{"formula": "tetragonal La-Ag-Ga-Al compound La2Ag3GaAl4", "sg": "P-4m2", "case": "neutral Al vacancy (V_{Al}) (site 3 of 3), 30-atom cell, μi = μi(pure element)", "xc": "r2SCAN+SOC", "remark": "doubtful: it includes the strain energy of another functional's geometry", "E_f [eV]": 1.5}
{"formula": "tetragonal Ta-Nb-Cu-Al compound TaNbCu3Al3", "sg": "P4mm", "case": "neutral Al on the Nb site (Al_{Nb}), 32-atom cell, μi = μi(pure element)", "xc": "DFT-HSE06", "remark": "doubtful: it includes the strain energy of another functional's geometry", "E_f [eV]": -0.8}
{"formula": "Mg3Y4Ru2", "sg": "P2/m", "case": "neutral Ru-on-Mg antisite (10-fold site), 36-atom cell, from the pure elements", "xc": "r2SCAN+SOC", "remark": "doubtful: it includes the strain energy of another functional's geometry", "E_f [eV]": 0.3}
{"formula": "monoclinic rubidium copper chloride (RbCuCl3)", "sg": "C2/c", "case": "neutral H interstitial (H_{i}), 40-atom cell, μi = μi(pure element)", "xc": "DFT-HSE06", "remark": "doubtful: it includes the strain energy of another functional's geometry", "E_f [eV]": 0.5}
{"formula": "tetragonal Pt-Pd-Ga compound Pt12Pd3Ga", "sg": "P4/mmm", "case": "neutral Pd vacancy (V_{Pd}) (site 1 of 2), 32-atom cell, μi = μi(pure element)", "xc": "DFT-PBEsol", "E_f [eV]": 1.0}
{"formula": "tetragonal Cd7Se5Te2", "sg": "I-4m2", "case": "neutral Cd vacancy (V_{Cd}) (site 4 of 4), 28-atom cell, μi = μi(pure element)", "xc": "DFT (LDA)", "remark": "doubtful: it includes the strain energy of another functional's geometry", "E_f [eV]": 2.5}
{"formula": "rhombohedral titanium vanadium ruthenium oxide (Ti2VRuO6)", "sg": "R3", "case": "neutral Ti on the Ru site (Ti_{Ru}), 40-atom cell, μi = μi(pure element)", "xc": "DFT-r2SCAN", "E_f [eV]": -5.2}
{"formula": "trigonal iridium mercury oxide (Ir2HgO6)", "sg": "P-31m", "case": "neutral O vacancy (V_{O}), 27-atom cell, μi = μi(pure element)", "xc": "DFT-r2SCAN", "E_f [eV]": 2.1}